Simulation summary

## Al3PAs2 (space group P3m1)
DFT (PBEsol) results
CBM effective mass: 0.32 m_e

## orthorhombic La2Ti2O7 (space group Cmc2_1, no. 36), +2.4% shear strain between [010] and [100]
DFT-LDA results
CBM effective mass: 1.48 m_e